Simulation summary

## bare α-quartz SiO₂(0001), closed by siloxane bridges, band of the symmetric C-H stretch of CH3 bonded to N (2 modes per cell) at the reacting site after the step SiMe3(NMe2) → SiMe3* + NMe2*, 1.4 nm² surface cell
r2SCAN+rVV10 results
remark: the product may have lower forms
bond length averaged over the stretching bonds: 1.098 Å
Cartesian force constant of the bonded pair projected onto the bond axis: 28.3 eV/Å²